Calculated properties

formula	symmetry	theory	remark	formation energy referenced to the Fm-3m phases of FeCo2Ge and FeCo2Si [meV per atom]
ordered FeCo2Si0.75Ge0.25	Pm-3m	MS2	doubtful: it includes the strain energy of another functional's geometry	1.710